{"formula": "nickel lead sulfide (Ni3Pb2S2)", "sg": "R-3m", "xc": "AM05", "ΔEf [eV atom⁻¹]": -0.3}
{"formula": "tantalum tungsten sulfide (TaWS4)", "sg": "Cm", "case": "2D sheet, 1 monolayer", "xc": "LDA", "electron affinity [eV]": 5.9}
{"formula": "lanthanum yttrium sulfide (La2YS3)", "sg": "Immm", "xc": "PET-OMAD-S (machine-learned potential)", "ΔEf [eV atom⁻¹]": -2.1}
{"formula": "Y2Te2Se", "case": "Sb_Te center in a sheet, sublattice concentration 1/14", "xc": "HSE03", "remark": "doubtful", "electron affinity [eV]": 5.5}
{"formula": "ordered InP0.5As0.5", "sg": "R-3m", "case": "(11-20)-oriented surface, 9.8 Å slab", "xc": "PBEsol", "electron work function [eV]": 4.6}
{"formula": "intermetallic RhCuAl4", "sg": "I422", "case": "(100)-oriented surface, 9.1 Å slab", "xc": "r2SCAN", "electron work function [eV]": 4.4}
{"formula": "Cd3SeTe2", "sg": "Imm2", "case": "(100) surface, 9.0 Å film", "xc": "WC", "electron affinity [eV]": 3.9}
{"formula": "rock-salt scandium monocarbide", "xc": "MACE-MPA-0 (machine-learned potential)", "shear modulus (VRH average) [GPa]": 51.30, "Young's modulus (Voigt–Reuss–Hill average) [GPa]": 137.2, "c11 [GPa]": 264.0, "c12 [GPa]": 79.26, "c44 [GPa]": 33.85, "Poisson's ratio (Hill)": 0.338}